First-principles data

Task: estimate the DFT-LDA result for an antiparallel bilayer of BN midway between Ab Ba and Ab Cb stacking (stacking listed bottom to top, anions in uppercase) (remark: not checked against measurements).
Answer: energy relative to Ab Ba stacking 4.86 meV per unit cell and d_int (distance between the layers' facing atomic planes) 3.294 angstrom

Task: estimate the PBE0-D3(BJ)//ωB97X-D3(BJ) result for the gas-phase dissociative ionization e⁻ + BMe2(NEtMe) → BMe2⁺ + NEtMe + 2 e⁻ (remark: not checked against measurements).
Answer: 0 K thermochemical threshold energy 11.13 eV

Q: What does ωB97M-V//ωB97X-D3(BJ) give for gaseous Mo(CO)(PF3) (name: carbonyl(trifluorophosphine)molybdenum) (remark: not checked against measurements; unsure, as CCSD(T) disagrees)?
A: The vertical detachment energy of the anion is 1.57 eV.

Q: What does scalar-relativistic r²SCAN give for a free pair of neutral nitrogen and magnesium atoms (putative electronic ground state)?
A: The E(HOMO) at a distance of 0.07 Å is -2.06 eV, the E(HOMO) at a distance of 0.1 Å is -1.96 eV, the E(HOMO) at a distance of 0.125 Å is -1.77 eV, the E(HOMO) at a distance of 0.15 Å is -2.54 eV, the E(HOMO) at a distance of 0.2 Å is -8.91 eV and the E(HOMO) at a distance of 0.25 Å is -7.40 eV.

Task: estimate the harmonic transition-state theory on RPBE//rev-vdW-DF2 result for the reaction RhCp(CO)2* → Rh(CO)2* + (Cp)* on Rh(211) (remark: it probably has a faster way to split; no saddle was found on the path).
Answer: base-10 logarithm of the per-site reverse rate constant in s⁻¹ at 300 °C and unit coverages 10.9 and log10 of the reaction probability per incident gas molecule at 300 °C 0.0

Q: What does HSE06 (partly with r²SCAN force constants) + T-matrix and Boltzmann transport give for a tungsten dopant on a gallium site in GaP (gallium phosphide) (+1 charge state with 2 unpaired e⁻, excluding scattering by free carriers) (remark: the same calculation in r2SCAN missed its lab check on dopants that give free carriers; the defect's scattering is probably a little low; leaves out scattering by the defect's spin or reorientation; from a small supercell, whose images affect the defect strongly)?
A: The critical defect density nc for a 10% loss of lattice thermal conductivity (LTC) at 300 K is 1.7e+18 cm^-3 and the critical defect density nc for a 50% loss of lattice thermal conductivity (LTC) at 300 K is 3e+19 cm^-3.

Task: estimate the rev-vdW-DF2//r²SCAN+rVV10 result for the reaction Mo(cht)(CO)2* + H2 → Mo(cht)(CO)(H2)* + CO on amorphous Al2O3 with 7.2 OH per nm², carrying the product of Mo(cht)(CO)3 → Mo(cht)(CO)2* + CO (supercell area of 1.11 nm²) (remark: not checked against measurements; one patch of a glass that a learned potential made; the slab has a lower form).
Answer: ΔEr for forming the adsorbed products from the non-interacting reactants 1.13 eV, reaction energy between isolated reactants and isolated products 1.34 eV and E_des of the gaseous product 0.22 eV

Task: estimate the r²SCAN+rVV10 result for the reaction Si-O + H2 → Si-H + H-O of one molecule with one Si-O bond in Si36O75H6 model of amorphous SiO2 with a 1:6 OH-to-Si ratio (one 1.61 Å bond taken as typical, in a 157° Si–O–Si linkage with 4 O on the attacked Si and 2 Si on the leaving-group O, once the product has formed) (remark: the glass is a bond-switching model).
Answer: internuclear distance r between the attacked silicon and the leaving oxygen 3.18 angstrom, separation between the Si under attack and the incoming molecule's attacking H 1.46 angstrom, internuclear distance r between the attacking and transferred H atoms of the molecule 3.33 angstrom and interatomic distance between the departing O and the migrating H 0.97 angstrom

Q: What does r²SCAN ΔSCF give for an O atom (of a hydroxyl; neighbours Zn at 1.99 Å (which has 4 O), Zn at 2.02 Å (4 O), Zn at 2.14 Å (4 O); H at 0.966 Å; 0.97 Å from the defect) at interstitial H (charge -1; as a hydroxyl; nearest metals Zn at 2.5 Å, Zn at 2.5 Å, Zn at 2.5 Å, Ga at 3.2 Å and Ga at 3.2 Å) in amorphous oxide with a metal composition of In:Ga:Zn = 1:2:1 (remark: a learned potential made the glass; metals trap two of the electrons, and in HSE06 such forms are almost never as stable as charge +1; includes a lasting rearrangement of the glass; without the cell's charged background, about 0.2 eV higher per unit of positive charge)?
A: The O 1s binding energy relative to the average for oxygen in the defect-free film is 1.64 eV.

Q: What does B3LYP-D4/C-PCM give for the second intermediate in the aqueous cleavage of the Si-O bond of SiH(OH)2-OSiH3 (a cluster model of hydrogen silsesquioxane) by HF (3 further explicit waters, etchant at 1 mol/L, associative path; at this point: adduct)?
A: The Si–O(leaving group) distance is 1.943 angstrom, the Si–F distance to the incoming group is 1.699 angstrom and the angle θ between the newly formed bond and the bond to the leaving group (LG) is 179 deg.

Q: What does harmonic transition-state theory on rev-vdW-DF2 give for the TaI5 + AlH2 → TaI4 + AlH2I reaction with all species adsorbed on Al-terminated Al3Ta(110) (remark: this method missed its lab check on barriers; further bonds break past the saddle)?
A: The base-10 logarithm of the per-site reverse rate constant in s⁻¹ at 300 °C and unit coverages is -2.7.

Task: estimate the RPBE//r²SCAN+rVV10 result for the etch step *Al + *OH + HCl(g) → *Al-Cl + H2O(g) (HCl turning OH into H2O) on OH- and H-covered (10-10) face of AlN (one OH on each topmost aluminum, one H on each topmost nitrogen) (in-plane cell area of 0.93 nm²) (remark: not checked against measurements; a higher saddle may lie on the way; the saddle covers only a later part of the step; the surface is metastable, as it has a lower form).
Answer: activation barrier with respect to the path's initial configuration 0.70 eV and barrier height relative to the separated reactants 0.58 eV